Simulation summary

rhombohedral NaTiNBr (space group R3m, no. 160) by PET-OMat-S (machine-learned potential) → bulk modulus 67 GPa
columbium by GGA-PBEsol → bulk modulus 186 GPa [expt.: bulk modulus = 169 GPa (298 K, isothermal, ultrasonic)]
Na2PdAs2 (space group Cmcm) by PET-OMat-S (machine-learned potential) → bulk modulus 25 GPa
In3PAs2 (space group I-4m2) by r²SCAN → bulk modulus 62 GPa
tetragonal lithium indate (space group P4_12_12, no. 92) by GGA-PBEsol → bulk modulus 67 GPa
monoclinic MgZnSi2O6 (space group Cm, no. 8) by MACE-MPA-0 (machine-learned potential) → bulk modulus 77 GPa
zinc-blende ZnS (space group F-43m, no. 216) by GGA-PBE → bulk modulus 68 GPa [expt.: bulk modulus = 75.2 GPa (sphalerite, adiabatic)]
wurtzite SiGe by DFT-LDA → bulk modulus 86 GPa
RuCo2NiSi8 (space group P4/mmm) by GFN1-xTB (tight binding) (remark: doubtful: it relaxed to a cell whose proportions differ from the given one's by over 8%) → bulk modulus 132 GPa
cubic ZnCd3Se4 (space group P-43m, no. 215) by GGA-PBEsol → bulk modulus 55 GPa
tetragonal LiYSi2O6 (space group P4/mmm, no. 123), external pressure of 4 GPa by GGA-PBEsol → bulk modulus 257 GPa
hexagonal Zr2CO (space group P6_3/mmc, no. 194) by SevenNet-0 (machine-learned potential) → bulk modulus 195 GPa